Computed values

When O_i near the a-Al₂O₃/a-InGaZnO₄ interface (1.5 Å into the amorphous InGaZnO4 from interface 2, bonded to 1 Al + 1 O at charge 0, bonded to 1 Al + 2 In at charge -2) is calculated with r2SCAN meta-GGA (remark: one site in one model; a metastable level in HSE06; the glass itself may hold the carrier; includes a wider rearrangement of the stack; not converged with the cell's size; the same calculation in HSE06 missed its lab check), the transition level above valence band of amorphous InGaZnO4 (-1/-2) is 0.48 eV. We ran r²SCAN ΔSCF on r²SCAN+rVV10 geometries on a C atom (in CH5O3Si; bonded to 3 H and Si) of the adsorbed product of the step O-SiH2Me* + O3 → O-SiHMe(OOOH)* (earlier: SiH3Me binds at O-H and loses H as H2) on α-cristobalite SiO2(101) with 4.9 single silanols per nm² (coverage 0.61 per nm²) (remark: not checked against measurements; the product may have lower forms) and found that its core-level C 1s binding-energy shift (relative to C bonded to 3 H and Si in gaseous SiH3Me) is -0.53 eV, its initial-state part of the C 1s shift (relative to C bonded to 3 H and Si in gaseous SiH3Me) is 0.24 eV and its final-state (screening) part of the C 1s shift (relative to C bonded to 3 H and Si in gaseous SiH3Me) is -0.77 eV. We ran ωB97M-V/C-PCM//B3LYP-D4 on aqueous-phase scission of the titanium–oxygen bond in Ti(OH)₃-OTi(OH)₃ (a molecular model for TiO₂) by H₃PO₄ (2 further explicit waters, etchant at 1 mol/L, a path on which the metal first binds the new group) (remark: this method missed its lab check; the change with temperature is unreliable; B3LYP-D4 and ωB97M-V disagree, so the saddle may be misplaced; the metal has fewer neighbors than in many solids, so may react far more easily than its film; the metal may hold too few waters; ωB97M-V's barriers on metals are below measured ones; forms with a further bridge, which can be much lower, were left out) and found that its log10 of the Eyring rate per bond in s⁻¹ (80 °C, 1 mol/L of etchant) is 5.4 and its log10 of the Eyring rate per bond in s⁻¹ (160 °C, 1 mol/L of etchant) is 6.9. When an In atom (with a share of the trapped electrons; neighbours O at 2.18, 2.19, 2.19, 2.21 and 2.53 Å; nearest metal In at 2.86 Å; 3.7 Å from the defect) at interstitial H (charge -1; as a hydroxyl; nearest metals Ga at 2.5 Å, Ga at 2.6 Å, Ga at 2.8 Å, Ga at 3.0 Å and Ga at 3.2 Å) in amorphous ternary oxide containing indium and gallium in a mole ratio of 1 to 5 is calculated with r²SCAN ΔSCF (remark: not checked against measurements; a learned potential made the glass; metals trap two of the electrons, and in HSE06 such forms are almost never as stable as charge +1; includes a lasting rearrangement of the glass; without the cell's charged background, about 0.2 eV higher per unit of positive charge), the core-level In 3d binding-energy shift (relative to its element's mean in the defect-free film) is -0.33 eV. When Na migration by the vacancy mechanism in Nb2N (P-31m) (on Nb's site, paired with a vacancy of Nb, rich limits set by the pure elements or spontaneous vacancies, ignoring other compounds) is calculated with PBEsol on r²SCAN geometries (remark: the same calculation in r2SCAN missed its lab check; diffusion in real samples may be far faster), the activation energy of diffusion with equilibrium vacancies (Nb-rich) is 6.49 eV and the activation energy of diffusion with equilibrium vacancies (N-rich) is 4.88 eV. When dissolved Cu in Mo₃Si (Pm3̄n, cubic) (rich limits set by the pure elements or spontaneous vacancies, ignoring other compounds) is calculated with PBEsol on r²SCAN geometries (remark: not checked against measurements), the equilibrium activation energy of diffusion as an interstitial, from its most stable site (Mo-rich) is 6.14 eV and the equilibrium activation energy of diffusion as an interstitial, from its most stable site (Si-rich) is 4.80 eV. When the band of the bend of NH bonded to three Ti (9 modes per cell) at the reacting site after the step N-H* + MoO2Cl2 → N-MoO2Cl* + HCl on TiN(111) slab with a full monolayer of NH at the lattice sites of the next N layer (0.9 nm² cell) is calculated with GGA-PBEsol (remark: such values missed their lab check in r2SCAN+rVV10; an idealized termination; the product may have lower forms), the harmonic wavenumber (intensity-weighted mean) is 660 cm-1. We ran r²SCAN on HSE06 geometries on Hg_Mg in MgO (charge +1, spin 1/2, about D4h symmetry, nucleus: Hg with 6 O at 2.17 to 2.29 Å, part of the defect and with the most spin) (remark: the isotropic part lacks core polarization) and found that its isotropic ¹⁹⁹Hg hyperfine coupling a is -1289 MHz and its axial ¹⁹⁹Hg hyperfine coupling b (A∥ = a + 2b) is -134 MHz. When a Cl atom (bonded to Hf, and to Pd of the surface; one of 3 alike) of intact adsorbed HfCl4 on bare Pd(111) (coverage 0.95 per nm²) is calculated with r²SCAN ΔSCF on r²SCAN+rVV10 geometries (remark: its lab check passed, but had no case like this), the core-level Cl 2p3/2 binding energy (from the Fermi level, calibrated to one measured line) is 198.25 eV. When cleavage through a sheet of Bi on Cu sites in the (111) plane of Cu (Fm3̄m, cubic) (6.03 Bi per nm² or 1 per 3 primitive cells of the plane, neutral cell, cut between atomic planes 2.06 Å apart) is calculated with r2SCAN meta-GGA (remark: not checked against measurements; the guests by themselves already part the crystal), the change in the rigid work of separation per Bi atom (from the pure crystal's) is -2.18 eV, the peak traction (in rigid separation) is 6.38 GPa and the relative change in the peak traction (from the pure crystal's) is -71.1 %. We ran r2SCAN meta-GGA on the near-interfacial N_Si defect with H incorporated in HfO₂-on-Si(001) (1.8 Å into the Si from interface 1, the upper (001) face of Si against HfO2) (remark: one site in one model; includes a wider rearrangement of the stack; its depth differs with its charge; not checked against measurements) and found that its binding energy (positive if bound) relative to interstitial H 7.9 Å into the Si (Fermi level at the VBM of Si) is 2.46 eV, its binding energy (positive if bound) relative to interstitial H 7.9 Å into the Si (Fermi level at mid-gap of Si) is 2.46 eV and its binding energy (positive if bound) relative to interstitial H 7.9 Å into the Si (Fermi level at the CBM of Si) is 2.09 eV. We ran r²SCAN-D4/SMD//B3LYP-D4 with 12 explicit outer waters on the reaction of [NbO(C₂H₄NO₂)(OH)₂(H₂O)] with C₂H₅NO₂ in water to give [NbO(C₂H₄NO₂)(C₂H₅NO₂)(OH)₂] and H₂O (ligand, in any protonation state: glycinate) (remark: not checked against measurements, and ωB97M-V/SMD's mean absolute error on binding constants is 2.5 log units) and found that its log10 of the equilibrium constant at 25 °C is 1.3.